Simulation summary

Within r2SCAN+rVV10, SiMe4 adsorbed on Si0.5Ge0.5(100), with OH on each dimer's Si and H on its Ge, on alternate sides of the row (coverage 0.82 per nm², intact) (remark: not checked against measurements; one random arrangement of the alloy) is found to have an adsorption energy, defined as E(adsorbate/surface) − E(surface) − E(free adsorbate) of -0.44 eV. An O atom (bonded to 2 Ga and 1 Zn; 2.83 Å from the defect) at an O vacancy (charge 0; the missing O was bonded to 3 Ga; nearest metals Ga at 1.2 Å, Ga at 1.7 Å, Ga at 3.0 Å, Zn at 3.1 Å and Ga at 3.5 Å) in non-crystalline In–Ga–Zn oxide with [In]:[Ga]:[Zn] = 1:4:1 was studied in HSE06 on r2SCAN geometries (remark: such values missed their lab check; a learned potential made the glass), where its ¹⁷O quadrupolar coupling constant C_Q equals 4.44 MHz. Interstitial Pt in C-type lanthana was studied in r²SCAN (remark: the guest may have taken a host atom's site), where its nearest-neighbor Pt-La distance (charge state -2) equals 2.66 Å. A Cd dopant on a Hf site in HfC (hafnium carbide) (space group Fm-3m) (rich limits set by the pure elements or spontaneous vacancies, ignoring other compounds) was studied in r²SCAN (remark: not checked against measurements), where its dissolution energy of Cd from bulk Cd (Hf-rich) equals 6.47 eV and its dissolution energy of Cd from bulk Cd (C-rich) equals 5.02 eV. A neutral Te atom on P's site in bare InP(110) surface (1.47 nm² cell) was studied in HSE06-D3(BJ)//r2SCAN+rVV10 (remark: r2SCAN+rVV10 missed its lab check; its electronic state is in doubt; may include the trapping of the dopant's carrier), where its energy change on moving the atom from the sixth layer to the top layer equals -1.35 eV, its energy change on moving the atom from the sixth layer to the second layer equals -0.54 eV, its energy change on moving the atom from the sixth layer to the third layer equals -0.40 eV and its ΔE_seg (L6 → L4), <0 favourable equals -0.18 eV. Within transition-state theory on r2SCAN+rVV10, the etch step (*Ge)GeHCl2 + HCl(g) → *GeH + GeHCl3(g) (HCl breaking the last Ge-Ge back bond) on Ge(111):H (1 H per top Ge) (1.25 nm² cell) (remark: this method missed its lab check on barriers; a lower path may exist) is found to have a common logarithm of the rate in s⁻¹ per empty site for crossing the barrier from the gas at 1 Torr and 25 °C of -24.3, a common logarithm of the rate in s⁻¹ per empty site for crossing the barrier from the gas at 1 Torr and 250 °C of -12.6, a common logarithm of the rate in s⁻¹ per empty site for crossing the barrier from the gas at 1 Torr and 600 °C of -6.3, a decadic logarithm of the barrier-crossing rate constant in s⁻¹ from the adsorbed state at 25 °C of -19.6 and a decadic logarithm of the barrier-crossing rate constant in s⁻¹ from the adsorbed state at 250 °C of -6.5. thermal ALD of W on the W(110) surface from alternating pulses of W(CH3)6 and 1,3-cyclohexadiene (CHD) (doses: 10 Pa for 2 s then 100 Pa for 10 s, with 5 s purges, chd: 1,3-cyclohexadiene) was studied in a mean-field microkinetic model on rev-vdW-DF2 (worse than guessing on published processes) (remark: this model missed its lab check; the model has no sink for the precursor's carbon, so any that stays limits growth; saturation is unsure, as dense layers rebuild the surface; no growth of W, with solid C favoured; that may be false, as this functional puts deposition too far uphill), where its net W gain per ALD cycle at a substrate temperature of 100 °C equals 0.00 atoms/nm², its net W gain per ALD cycle at a substrate temperature of 200 °C equals 0.00 atoms/nm², its net W gain per ALD cycle at a substrate temperature of 300 °C equals 0.00 atoms/nm² and its net W gain per ALD cycle at a substrate temperature of 400 °C equals 0.00 atoms/nm². Within HSE, a complex of a Ga dopant on an Al site and a vacancy on the N sublattice in wurtzite aluminum nitride (charge 0, spin 1/2, about C1 symmetry, nucleus: Ga with 3 N at 1.97 to 2.00 Å, part of the defect and with the most spin) (remark: the isotropic part lacks core polarization) is found to have a ⁶⁹Ga isotropic hyperfine coupling of 1971 MHz and an axial hyperfine coupling constant b of ⁶⁹Ga (with A∥ = a + 2b) of 55.8 MHz. Within HSE06 on r2SCAN+rVV10 geometries, nonpolar orthorhombic Pbcn HfO2 co-doped with 6.25% La on the cation sublattice and 3.12% H on the anion sublattice (stress-free, one quasi-random Hf30La2O62H2 cell) (remark: not checked against measurements) is found to have a highest occupied state relative to that of the ferroelectric Pca2_1 phase (anion alignment) of -0.23 eV and a conduction-band-minimum shift from the polar Pca21 phase's value, anion-aligned of 0.19 eV. Within LC-ωPBE-D3(BJ)/SMD//B3LYP-D4, the Si-O hydrolysis step in acidic wet etching of SiO2 (modeled by the Si(OSiH3)2F-OSiH3 cluster) with aqueous H3O⁺ (3 further explicit waters, etchant at 1 mol/L, associative path) (remark: this method missed its lab check; probably too high, as the hydronium must stay beside the bond) is found to have a free energy of intermediate 1 (adduct) at 25 °C with respect to the separated reactants of 75.5 kJ/mol, a Gibbs energy ΔG at 25 °C of transition state 2 (2 hydrogen transfers) referenced to infinitely separated reactants of 86.9 kJ/mol, a relative Gibbs energy of the adduct INT2 (25 °C, separated reactants as zero) of 80.9 kJ/mol and a ΔG(INT3, adduct) vs. separated reactants at 25 °C of 80.9 kJ/mol. Within r²SCAN, RuSi (ruthenium monosilicide) (space group Pm-3m) (in biaxial tension in (111), equal strains in the plane, free along its normal) is found to have a stored elastic energy when biaxially strained by 0.8% of 1.5 meV atom⁻¹, a stored elastic energy when biaxially strained by 2% of 9.6 meV atom⁻¹ and a stored elastic energy when biaxially strained by 4% of 39.8 meV atom⁻¹. Within rev-vdW-DF2, the band of the antisymmetric Si-N stretch of NH2 bonded to two Si (one mode per cell) at the reacting site before the step N-MoF5* + N2H4 → N-MoF4(NHNH2)* + HF (earlier: MoF6 binds at N-H and loses F as HF; one surface proton had also moved) on (0001) surface of β-Si3N4 bearing 6.0 NH2 and 6.0 NH per square nanometer (1.5 nm² cell) (remark: not checked against measurements; less sure, as it couples to atoms that were held) is found to have an out-of-plane IR intensity per cell of 2.9 km/mol. Within r2SCAN+rVV10, a shorted capacitor of wurtzite Al0.67Sc0.33N (0001) between Pt(111) electrodes (8 cation planes thick, ordered alloy with zigzag chains of the rarer cation, fcc Pt strained to fit the film, single domain, with 1/3 F added for each outermost cation at its top interface, polarized away from the top interface, planes counted from the interface that the polarization points away from) (remark: not checked against measurements; an interface reacted) is found to have an out-of-plane polar cation–anion displacement in cation layer 1 of 0.94 Å, an out-of-plane polar cation–anion displacement in cation layer 2 of 0.52 Å, an out-of-plane polar cation–anion displacement in cation layer 3 of 0.52 Å, an out-of-plane polar cation–anion displacement in cation layer 4 of 0.51 Å, an out-of-plane polar cation–anion displacement in cation layer 5 of 0.51 Å and an out-of-plane polar cation–anion displacement in cation layer 6 of 0.51 Å. Within r²SCAN, interstitial H at the Zn core of the 30° Shockley partial in ZnTe (space group F-43m) (Burgers vector 1/6⟨112⟩, line along ⟨110⟩, glide plane (111), core structure: glide set, unreconstructed, one defect per 17.3 Å of line) (remark: not checked against measurements) is found to have an ε(+1/-1) − E_VBM in the bulk of 0.82 eV. V_O with added N near the a-HfO2/a-In3GaZn2O8 interface (6.4 Å into the amorphous In3GaZn2O8 from interface 1) was studied in HSE (remark: one site in one model; a metastable level; the glass itself may hold the carrier; the defect moves or rebonds away from this site; includes a wider rearrangement of the stack; its depth differs with its charge; this method missed its lab check), where its (+4/+3) charge transition level above the VBM of amorphous In3GaZn2O8 equals 1.54 eV. Within GGA-PBEsol, H migration by the interstitial mechanism in cubic Sc2O3 (space group Ia-3) (path: the lowest for long-range travel, charge -1) (remark: a rival form or path lies close; not checked against measurements) is found to have a lowest eigenvalue of the saddle-point elastic dipole tensor relative to the orientation-averaged ground state (positive for lattice expansion) of -2.0 eV, an intermediate principal value of the saddle-point elastic dipole tensor relative to the orientation-averaged ground state (positive = expansive) of -0.1 eV and a largest principal value of the saddle-point elastic dipole tensor relative to the orientationally averaged ground-state dipole tensor (positive for lattice expansion) of 6.8 eV.